Calculated properties

GGA-PBEsol predicts that hexagonal CdS (+2% uniaxial strain along [11-20], other dimensions held) (remark: doubtful) has a mean electronic relative permittivity of 6.329 and a long-wavelength refractive index (mean over directions) of 2.516. When unstrained CdS (P63mc) is measured, the electronic permittivity is 5.23. When unstrained CdS (wurtzite, P63mc) is measured, the refractive index is 2.506 (at 589 nm, 293 K).
DFT-LDA gives TiSi2GeO8 in P-1 (remark: doubtful: it includes the strain energy of another functional's geometry) a formation energy of -2.84 eV/atom.